Computed values

| Formula | System | Method | Ionization potential [eV] |
|---|---|---|---|
| Na₃H₂I | slab model of the (100) surface, ≈9-Å-thick layer, indices in the ordered crystal's lattice basis | GGA-PBEsol | 4.78 |